Compound; Case; Theory; Remark; Segregation energy from the same sort of site in bulk NiAl (negative if bound) (most stable site) [eV]
substitutional Sn on Ni sites at the Σ3 (111)[1-10] STGB in CsCl-structured NiAl; 1.76 solute atoms per nm²; PBEsol; not checked against measurements; -1.28